Calculated properties

1. unsupported 10-cation-layer (101) slab cleaved from ferroelectric o-Hf<sub>0.5</sub>Zr<sub>0.5</sub>O<sub>2</sub> (Pca21), clean slab, c as the polar axis, Hf layers alternating with Zr layers: PBEsol on r2SCAN+rVV10 geometries (remark: not checked against measurements) energy of the uncleaved crystal above the bulk monoclinic phase (space group P21/c) 55.2 meV per cation, vacuum level difference between the polar faces (positive minus negative) -2.54 eV
2. unsupported 8-cation-layer (101) slab cleaved from ferroelectric o-HfO<sub>2</sub> (Pca21), polar axis: c, adsorbed HF: 1 per face, cell area: 36 Å²: HSE06 on r2SCAN+rVV10 geometries (remark: not checked against measurements) energy of the uncleaved crystal above the bulk monoclinic phase (space group P21/c) 72.4 meV per cation
3. unsupported 8-cation-layer (011) slab cleaved from ferroelectric o-ZrO<sub>2</sub> (Pca21), polar axis: c, adsorbed H<sub>2</sub>O: 1 per face, cell area: 38 Å²: one-shot HSE06 on r2SCAN+rVV10 orbitals and geometries (remark: not checked against measurements) energy of the uncleaved crystal above the bulk monoclinic phase (space group P21/c) 62.4 meV per cation